When LiLuO$_{2}$ (space group #62) is calculated with DFT (r2SCAN), the calculated density is 7.53 g/cc, the decomposition energy (negative if stable) is -27 meV per atom and the cohesive energy is 6.04 eV/atom.
When SnSe:Na ([Na] = 10^20.2 cm⁻³, growth temperature 550 °C, anion share 1) is calculated with VASP (PBEsol with hybrid band edges) (remark: in holes, at the solubility limit), the log₁₀(doping limit/cm⁻³) is 20.16.
When a crystal of Cu$_{2}$O with lithium doping of 10^17.41 per cm³, thermally annealed at 490 °C following 490 °C growth at anion share 1 under hydrogen at 10^0 bar is calculated with VASP (PBEsol with hybrid band edges) (remark: hydrogen from H2 or its compound with the anion, whichever gives it the lower chemical potential), the acceptor binding energy is 0.145 eV.
When MgHfN2 (space group R-3m) is calculated with r2SCAN+rVV10, the calculated band gap E$_{g}$ is 1.54 eV.
We ran DFT-PBE on the (10$\bar{1}$3) surface of CsBa$_{2}$Sn$_{6}$ (space group #164) and found that its surface energy γ is 0.35 J m⁻².
We ran HSE06 defect energies in mass-action equilibrium on CuAlO2, doped with 10^20.3 cm⁻³ Mg and 10^16 cm⁻³ Ag, grown at 1000 °C with anion share 1 and copper share 0.9 (remark: in holes, at the solubility limit) and found that its log₁₀(doping limit/cm⁻³) is 17.16.
We ran GW (G0W0@r2SCAN) on Ca$_{2}$OsH$_{6}$ (space group #225) (start: r²SCAN) and found that its calculated band gap E$_{g}$ is 4.48 eV.
We ran r2SCAN+rVV10 on Be2Al3As3I4 (space group P-421m) and found that its total magnetic moment per atom is 0.00 μB per atom.
When OsZn$_{2}$H$_{6}$ (space group #148) is calculated with hybrid DFT (HSE06), the calculated minimum vertical gap between the valence and conduction bands is 4.50 eV.
When CdBr$_{2}$ (space group #166) is calculated with r2SCAN+D4, the calculated band gap E$_{g}$ is 3.50 eV.
When tetragonal BiOCl (space group P4/nmm) is calculated with r2SCAN+D4, the enthalpy of formation is -1.48 eV/atom. When it is measured, the formation enthalpy is -366.9 kJ/mol, or -1.268 eV/atom (298.15 K).
When ThIrSi$_{3}$ (space group #107) is calculated with DFT (r2SCAN), the enthalpy of formation is -0.86 eV/atom.
We ran DFT (r2SCAN) on a neutral B vacancy in Sr3(BO3)2 (space group R-3c) and found that its change in net spin moment caused by a single vacancy is 1 μ_B.
When NaLi$_{3}$I$_{3}$Cl (space group #221) is calculated with hybrid DFT (HSE06), the total magnetic moment per atom is 0.00 μB per atom.
When LaNiBC (space group #129) is calculated with DFT (r2SCAN), the calculated band gap E$_{g}$ is 0.00 eV.
We ran DFT (r2SCAN) on Sm3Y2Pd2Sb (space group Fmm2) and found that its enthalpy of formation is -0.82 eV/atom.
We ran VASP (PBEsol) on silicon strained by +0.1% and containing 6×10¹⁴ arsenic atoms per cm³ and found that its E$_{b}$ is 35.6 meV, its r.m.s. radius is 3.07 nm and its freeze-out temperature is 59.2 K.
When PbAlF$_{5}$ (space group #15) is calculated with DFT (r2SCAN), the enthalpy of formation is -3.29 eV/atom.
When Cs3SbTe4 (space group P1) is calculated with r2SCAN+rVV10, the calculated density is 4.68 g/cc and the cohesive energy is 2.72 eV/atom.
We ran r2SCAN+rVV10 on the (0001) surface of Ti$_{2}$Ni$_{2}$SnSb (space group #160) (non-spin-polarized) and found that its surface energy γ is 1.66 J m⁻².
When 60 nm Ge with [P] = 2×10¹⁹ cm⁻³ on a background of [Ga] = 1×10¹⁶ cm⁻³ (anneal: 633 °C, 70 s) is calculated with VASP (LDA), the N$_{active}$ at the surface is 1.91 10¹⁹ cm⁻³.
When CsBaBi (space group #129) is calculated with r2SCAN+rVV10, the mean atomic volume is 53.8 Å3/atom.
When ZnTe with 10% CdTe, doped with 10^17.9 cm⁻³ P, grown at 950 °C with anion share 0.48 and 10^−1 bar of hydrogen, annealed at 400 °C is calculated with HSE (33% exchange) defect energies with mass action, the log10 hole carrier concentration (cm-3) is 17.78, the log10 of the compensating charge density in cm⁻³ is 13.27 and the supersaturation in energy terms is -0.601 eV.
When La$_{2}$PBr$_{2}$ (space group #164) is calculated with r2SCAN, from the Fermi surface, the average plasma frequency ω$_{p}$ is 2.90 eV.